At the GGA-PBEsol level, TaNb4Ti2C7 (R-3m) shows a formation energy of -0.73 eV/atom.

At the r²SCAN level, a substitutional Hf impurity at the Ag site (HfAg) in phi-AgIn2 (1 of 8 replaced) shows a density of states within about 0.4 eV of the Fermi level of 0.417 states/eV per atom.

According to HSE, the (110) surface of tetragonal TiRu3RhAl3 (P4mm, tetragonal) (thickness t = 4.2 Å) has a density of states within about 0.2 eV of the Fermi level of 0.483 states/eV per atom.

At the HSE level, a slab model of the (001) surface of Ag4Cu5 (t_film ≈ 12 Å, surface ∥ parent {531}_cubic, outermost Ag → Pt) shows a density of states within about 0.2 eV of the Fermi level of 0.243 states/eV per atom.

According to r²SCAN, a substitutional Mn impurity at the Ag site (MnAg) in chalcopyrite AgGaS2 (I-42d, tetragonal) (1 of 8 replaced) (remark: doubtful: the moment doesn't fit the electron count, so bands are partly filled on this k-mesh) has a net spin moment of the cell of 4.523 μB and a largest spin moment on one atom of 4.141 μB.

According to MACE-MPA-0 (machine-learned potential), a substitutional C impurity at the Se site (CSe) in wurtzite ZnSe (1 of 18 replaced) has a substitution energy of 4.98 eV.

According to rVV10, a neutral S vacancy (VS) (site 1 of 3) in triclinic CaBiBS4 (P-1, triclinic) (28-atom supercell, elemental reference states) has a formation energy of 3.15 eV.

At the DFT-LDA level, a neutral Zn-on-C antisite (Zn_C) in hexagonal V4ZnC2S (P-6m2, hexagonal) (32-atom supercell, elemental reference states) (remark: doubtful: it includes the strain energy of another functional's geometry) shows a formation energy of 4.15 eV.